DFT results

* amorphous AlF3, top Al atom (originally bonded to 5 F) carrying 2 HCOO (the surface has 2 F fewer), 1.39 nm² cell: r2SCAN+rVV10 (remark: a state may be metastable; one site of one small amorphous model) Bader charge q of the aluminum atom 2.63 e, summed ligand Bader charge -1.69 e, outward movement of the Al atom 0.29 Å, shortest aluminum–surface bond length 1.81 Å, CN of Al to the surface (remaining bonds, excluding ligands) 3
* rutile GeO2 (P4_2/mnm), Al interstitial defect: DFT-r2SCAN QTAIM charge of the Al atom with the defect in the +3 charge state 2.59 e
* Al_Ta in the TaN(001)/m-HfO2(001)/TaN(001) stack, outermost electrode layer at interface 1, site coordinated by 4 N + 1 O, 7.5×10¹³ cm⁻²: DFT-HSE06 (remark: one site in one model; unstable Bader basins) charge state of the Al atom by Bader charge partitioning 2.46 e
* zinc-blende GaAs (F-43m), Al interstitial defect: DFT-r2SCAN (remark: the guest may have taken a host atom's site) QTAIM charge of the Al atom with the defect in the +1 charge state 2.09 e
* orthorhombic perovskite ZrPbO3 (Pbam), substitutional Al on the Pb site, Wyckoff position 4h, coordinated by 8 O at 2.73 Å on average: DFT-r2SCAN QTAIM charge of the Al atom with the defect in the +1 charge state 2.56 e
* fluorinated α-phase Al2O3(0001) with 10.2 F per square nanometre, top Al atom (originally bonded to 3 F and 3 O) carrying 3 HCOO (the surface has 3 F fewer), reconstructed surface, 1.37 nm² cell: r2SCAN+rVV10 (remark: the starting site has a lower form; the surface has many rebuilt forms, and lower ones may exist) Bader charge q of the aluminum atom 2.60 e, summed ligand Bader charge -2.60 e, outward movement of the Al atom -0.04 Å, shortest aluminum–surface bond length 1.87 Å, CN of Al to the surface (remaining bonds, excluding ligands) 3
* zinc-blende CdS (F-43m), interstitial Al: DFT-r2SCAN QTAIM charge of the Al atom with the defect in the +3 charge state 2.37 e
* Al on W's site in a stack of monoclinic HfO2(010) between W(110) electrodes, outermost electrode layer at interface 1, site coordinated by 2 O + 8 W, 9.4×10¹³ cm⁻²: LAK (remark: one site in one model; includes another atom's leaving its site) charge state of the Al atom by Bader charge partitioning 1.58 e
* a-AlOF, top Al atom (originally bonded to 4 F and 2 O) carrying 2 NH3, reconstructed surface, 1.39 nm² cell: r2SCAN+rVV10 (remark: a state may be metastable; one site of one small amorphous model) Bader charge q of the aluminum atom 2.60 e, summed ligand Bader charge 0.04 e, outward movement of the Al atom 0.15 Å, shortest aluminum–surface bond length 1.83 Å, CN of Al to the surface (remaining bonds, excluding ligands) 4
* Al_N in the TiN(001)/a-SiO2/TiN(001) stack with 1.7 excess O per nm², 2.0 Å from the electrode surface plane at interface 1, coordinated by 5 Ti, 8.6×10¹³ cm⁻²: LAK (remark: one site in one model; the defect moves or rebonds away from this site) charge state of the Al atom by Bader charge partitioning 0.82 e
* Al substituting for N in a TiN(001)/monoclinic HfO2(010)/TiN(001) stack carrying 7.5 extra O atoms per nm², electrode plane in contact with the oxide, interface 1, first shell of 5 Ti, defect coverage 9.4×10¹³ cm⁻²: DFT-PBEsol (remark: one site in one model; the defect moves or rebonds away from this site; includes another atom's leaving its site) charge state of the Al atom by Bader charge partitioning 2.47 e
* wurtzite GaN (P63mc), Al on Ga's site: DFT-r2SCAN QTAIM charge of the Al atom with the defect in the 0 charge state 2.50 e
* LiNbO3-type TaLiO3, Al interstitial defect: DFT-r2SCAN (remark: the guest may have taken a host atom's site) QTAIM charge of the Al atom with the defect in the +3 charge state 2.60 e
* ζ-Nb2O5, Al interstitial defect: DFT-r2SCAN QTAIM charge of the Al atom with the defect in the +3 charge state 2.60 e
* Al on Mo's site in a stack of monoclinic HfO2(010) between Mo(110) electrodes, outermost electrode layer at interface 1, site coordinated by 10 Mo + 1 O, 9.4×10¹³ cm⁻²: DFT-PBEsol (remark: one site in one model) charge state of the Al atom by Bader charge partitioning 1.11 e
* α-Si3N4, Al interstitial defect: DFT-r2SCAN (remark: the guest may have taken a host atom's site) QTAIM charge of the Al atom with the defect in the +1 charge state 2.52 e, QTAIM charge of the Al atom with the defect in the 0 charge state 2.52 e, QTAIM charge of the Al atom with the defect in the -1 charge state 2.52 e
* Al on Ti's site in a stack of amorphous Al2O3 between TiN(001) electrodes, in the electrode's outer plane at interface 1, at a site bonded to 5 N + 1 O, 8.6×10¹³ per cm²: DFT-HSE06 (remark: one site in one model) charge state of the Al atom by Bader charge partitioning 2.53 e
* Al-for-Ti substitution in a monoclinic ZrO2(010) stack with TiN(001) electrodes on both sides, outermost electrode layer at interface 1, site coordinated by 5 N + 1 O, 9.2×10¹³ cm⁻²: DFT-PBEsol (remark: one site in one model) charge state of the Al atom by Bader charge partitioning 2.48 e